DFT results

Task: estimate the r²SCAN result for the recoil ejection of HfF from the surface of rearranged form of bare monoclinic HfO2(001), then modified (O replaced by 2 F: 11.4 per nm²) (kick along the outward normal to the group HfF as a whole with ligands that it shared with its neighbours, which has 3 Hf-O, 3 Hf-F and 1 F-Hf bonds to the surface and whose Hf lies 1.41 Å below the highest atom, 1.06 nm² cell at 0 K).
Answer: mean Bader charge on the bonded F neighbors before the kick -0.74 e, mean Bader charge on the bonded Hf neighbors before the kick 2.73 e and mean Bader charge on the bonded O neighbors before the kick -1.26 e

Q: What does r²SCAN give for the recoil ejection of AlF from the surface of aluminum (111) (clean starting surface, added fluorine coverage 14.5 nm⁻²) (kick along the outward normal to the group AlF as a whole, which has 1 Al-Al and 4 Al-F bonds to the surface and whose Al lies 1.46 Å below the highest atom, 0.83 nm² cell at 0 K)?
A: The mean Bader charge on the bonded F neighbors before the kick is -0.89 e.